Co4Pt (space group I4/m) by r²SCAN => G 84.3 GPa, modulus of elasticity in tension 223 GPa, Poisson's ratio σ 0.32, density 12 g/cc, hydrostatic bulk modulus 205 GPa, universal anisotropy 1.3